{"formula": "AuCaPtSr", "sg": "F-43m", "case": "(110) surface, d_slab = 7.6 Å", "xc": "DFT (LDA)", "work function Φ [eV]": 3.10}
{"formula": "Ba2GaPdRh", "sg": "P4/nmm", "case": "(100) surface, d_slab = 8.9 Å", "xc": "DFT-HSE06", "work function Φ [eV]": 2.62}
{"formula": "AsGaInSb", "sg": "P4mm", "case": "(110) surface, d_slab = 13.4 Å", "xc": "TM", "work function Φ [eV]": 4.26}
{"formula": "Ge4MoRu", "sg": "P21/m", "case": "(010) surface, d_slab = 7.0 Å", "xc": "BEEF-vdW", "work function Φ [eV]": 4.72}
{"formula": "CoMoNi", "sg": "P3m1", "case": "(11-20) surface, d_slab = 6.5 Å", "xc": "DFT-PBEsol", "work function Φ [eV]": 4.31}
{"formula": "Co4GaSc5", "sg": "P4/mmm", "case": "(110) surface, d_slab = 4.4 Å", "xc": "HSEsol", "remark": "doubtful", "work function Φ [eV]": 3.45}
{"formula": "Ni3Ti5", "sg": "P4/mmm", "case": "(110) surface, d_slab = 8.4 Å", "xc": "DFT-r2SCAN", "work function Φ [eV]": 3.97}
{"formula": "Sc2CuGa3", "sg": "P3m1", "case": "(11-20) surface, 10.5 Å film", "xc": "DFT-r2SCAN", "work function Φ [eV]": 4.26}
{"formula": "Pd5Te", "sg": "C2/m", "case": "(010) surface, d_slab = 11.9 Å", "xc": "HSEsol", "work function Φ [eV]": 4.64}
{"formula": "YZrAs", "sg": "P4/nmm", "case": "(100) surface, 6.1 Å film", "xc": "MS0", "work function Φ [eV]": 3.58}
{"formula": "In6Al7", "sg": "R-3m", "case": "(10-11) surface, 9.5 Å film", "xc": "DFT-PBEsol", "work function Φ [eV]": 4.03}
{"formula": "Ti2ZnN", "case": "(10-10) film, about 13 Å thick", "xc": "optPBE-vdW", "work function Φ [eV]": 4.10}